[r2SCAN+rVV10] Ag(001) on a spinel-structured MgGa2O4(001) substrate (remark: this method failed a lab check: a work of adhesion's change between two substrates): work of separation = 0.87 J/m^2, adhesion work (no more than twice the surface energy of the metal) = 0.87 J/m^2, contact angle θ = 109 degrees
[r2SCAN+rVV10] Mo(110) on a rock salt-structured HfN(001) substrate: work of separation = 3.69 J/m^2, adhesion work (no more than twice the surface energy of the metal) = 3.69 J/m^2, contact angle θ = 85 degrees, separation between the metal and substrate slabs = 2.32 Å
[r2SCAN+rVV10] OsAl2(001) (I4/mmm) on a Ba3V2O8(01-12) (R-3m) substrate: work of separation = 1.13 J/m^2, d_min (film–substrate) = 1.82 Å, dipole-induced potential shift at the interface = 1.28 eV
[r2SCAN+rVV10] ZrO2(100) (Pca21) on a K3OI(100) (Pm-3m) substrate: work of separation = 2.01 J/m^2, d_min (film–substrate) = 2.04 Å, dipole-induced potential shift at the interface = 4.13 eV
[r2SCAN+rVV10] SrS(100) (Fm-3m) on a PdSe2(001) (Pbca) substrate: work of separation = 0.43 J/m^2, d_min (film–substrate) = 3.25 Å, dipole-induced potential shift at the interface = -0.43 eV
[r2SCAN+rVV10] Os(10-10) (P63/mmc) on a CaWO4(101) (I41/a) substrate (remark: this method failed a lab check: work of separation): work of separation = 0.86 J/m^2
[r2SCAN+rVV10] Fm-3m NbN(100) on Pnma Pd3B(001): work of separation = 2.25 J/m^2, d_min (film–substrate) = 2.27 Å, work function difference (film minus the substrate) = -1.76 eV
[r2SCAN+rVV10] In(101) on a rutile-structured SnO2(101) substrate (remark: this method failed its lab check): work of separation = 1.35 J/m^2, adhesion work (no more than twice the surface energy of the metal) = 1.03 J/m^2, contact angle θ = 0 degrees
[r2SCAN+rVV10] ScPt3(110) (Pm-3m) on a CrN(100) (Fm-3m) substrate (remark: this method failed a lab check: work of separation): work of separation = 2.83 J/m^2
[r2SCAN+rVV10] Ni2Si(001) (Pnma) on a Ni(100) (Fm-3m) substrate: work of separation = 4.68 J/m^2, d_min (film–substrate) = 2.22 Å, work function difference (film minus the substrate) = -0.05 eV
[r2SCAN+rVV10] Ag2SO4(001) (Fddd) on an YOF(0001) (R-3m) substrate: work of separation = 0.54 J/m^2, d_min (film–substrate) = 2.28 Å, dipole-induced potential shift at the interface = 0.41 eV
[r2SCAN+rVV10] PdSe2(001) (Pbca) on a SrN6(001) (Fddd) substrate: work of separation = 0.23 J/m^2, d_min (film–substrate) = 2.97 Å, dipole-induced potential shift at the interface = -0.15 eV
[r2SCAN+rVV10] ZnSnP2(100) (I-42d) on an AlP(100) (F-43m) substrate, fit 2: work of separation = 2.61 J/m^2, closest approach of atoms across the junction = 2.34 Å, dipole-induced energy shift at the interface = -0.69 eV
[r2SCAN+rVV10] KSmS2(10-14) (R-3m) on a Si3Ge(210) (P-4m2) [diamond structure (310)] substrate: work of separation = 0.71 J/m^2, d_min (film–substrate) = 2.24 Å, dipole-induced potential shift at the interface = -1.14 eV
[r2SCAN+rVV10] Sn(100) (I41/amd) on a B6P(01-12) (R-3m) substrate (remark: this method failed a lab check: work of separation): work of separation = 1.79 J/m^2
[r2SCAN+rVV10] CaPtF6(01-12) (R-3) on a Xe(111) (Fm-3m) substrate: work of separation = 0.10 J/m^2, d_min (film–substrate) = 3.24 Å, dipole-induced potential shift at the interface = -0.21 eV